Q: What does r2SCAN+rVV10 give for europium indium antimonide (Eu5In2Sb6) (Pbam)?
A: The volume is 31.5 Å³/atom.

Task: estimate the DFT (r2SCAN) result for Cr2MnFe intermetallic (F-43m).
Answer: formation energy 0.17 eV/atom